Calculated properties

F at the Σ17 (410)[001] symmetric tilt grain boundary in fcc Cu, most stable site, one solute atom per 0.79 nm² by DFT (r2SCAN) -> shortest F-Cu distance from the solute 2.06 Å, Bader charge of the F solute -0.77 e, Voronoi volume of the F solute 12.7 Å³
lone yttrium adatom on suspended monolayer graphene with a subnanometre one-ring pore (six C atoms removed) whose 6 edge atoms are each capped by one fluorine atom, at the highest point of the minimum-energy path through the sheet by r2SCAN+rVV10 -> distance from the sheet's mid-plane 2.02 Å, Bader charge of Y 1.61 e, shortest Y-F distance 2.14 Å, shortest Y-C distance 2.17 Å, deformation energy of the sheet 2.21 eV
the reaction SiCl* → Cl* + Si* on Ni-terminated δ-Ni2Si(100) (axes b < a < c) precovered with 3.8 SiCl per nm², 1.05 nm² cell by rev-vdW-DF2 -> Si-Cl distance in the transition state (breaking bond) 2.46 Å, magnitude of the transition state's imaginary frequency (rigid slab) 53 cm-1, net Bader charge on the adsorbate in the transition state 0.15 e, zero-point correction to the forward barrier -0.02 eV
4H-SiC, vanadium-on-silicon substitution neighboring an arsenic-on-silicon substitution, 4H polytype, charge +1, spin 1/2, on the hexagonal site of Si and the quasi-cubic site of Si, about Cs symmetry, nucleus: Si with 4 C at 1.87 to 1.89 Å, 3.11 Å from the atom with the most spin, mean of 2 alike by r2SCAN on HSE06 geometries -> net spin on the atom (in its Voronoi cell) 0.005 electrons
the reaction N2H4* → 2 NH2* on Rh(111) precovered with 1.9 (Cp) per nm², 1.57 nm² cell by harmonic transition-state theory on rev-vdW-DF2 (remark: this method missed its lab check on clean surfaces' barriers; any barrier to entering the layer is left out) -> log10 of the reaction probability per collision from the gas (300 °C, if the layer doesn't block it) 0.0
θ-Al₂O₃ (C2/m), (v_Al + Hf_Al) complex, charge -1, spin 1/2, on the Al site with 4 O at a mean 1.77 Å and the Al site with 6 O at a mean 1.93 Å, about Cs symmetry, nucleus: O with 4 Al at 1.80 to 2.07 Å, 2.62 Å from the atom with the most spin, mean of 2 alike by hybrid DFT (HSE06) -> isotropic ¹⁷O hyperfine coupling a -6.98 MHz, axial ¹⁷O hyperfine coupling b (A∥ = a + 2b) -5.82 MHz, quadrupole coupling eQVzz/h of ¹⁷O -0.97 MHz, field-gradient asymmetry η 0.65, net spin on the atom (in its Voronoi cell) 0.030 electrons, net s spin on the atom (in its PAW sphere) 0.001 electrons
SiMe4 adsorbed on fluorinated anatase TiO2(101), with 5.2 terminal F and 5.2 bridging F per nm², coverage 0.86 per nm², intact by RPBE-D3//r2SCAN+rVV10 (remark: not checked against measurements) -> adsorption energy (negative if bound) -0.38 eV
TiSi₂ (Fddd), freestanding nanowire (growth direction [100], diameter 1.57 nm), crystal axes a, b, c in increasing length, each repeating unit containing 66 atoms as Ti₂₂Si₄₄ by PBEsol on rescaled r2SCAN geometries (remark: partly reconstructed from the ideal cut) -> density of states at the Fermi level 0.463 states/(eV atom)